Computed values

| compound | symmetry | functional | V/N [Å3/atom] |
|---|---|---|---|
| hexagonal CuZnBa2P2 | P-6m2 | r²SCAN+rVV10 | 23.6 |
| monoclinic TiLa2SrO6 | C2/m | r²SCAN | 14.6 |
| orthorhombic Na2RbF3 | Immm | HSE06 | 16.5 |
| orthorhombic Cd2ZnSe3 | I2_12_12_1 | Stillinger-Weber (force field) | 25.0 |